Calculated properties

According to HSE, tungsten in an interstitial position (W_i) in ordered GeSe0.75S0.25 in P-1, No. 2 (alloy with ordered site occupancies) has a nearest-neighbour W–S distance, charge state -3 of 2.37 Å.
At the DD-RSH-CAM level, a substitutional tungsten impurity at the antimony site (W_Sb) in orthorhombic antimony(III) sulfide (Wyckoff 4c, CN = 5 (S), d_avg = 2.70 Å) shows a nearest-neighbour W–S distance, charge state +3 of 2.24 Å, an off-center displacement of W (charge state +3) of 0.30 Å, a nearest-neighbour W–S distance, charge state +2 of 2.34 Å, an off-center displacement of W (charge state +2) of 0.31 Å, a nearest-neighbour W–S distance, charge state +1 of 2.38 Å and an off-center displacement of W (charge state +1) of 0.25 Å.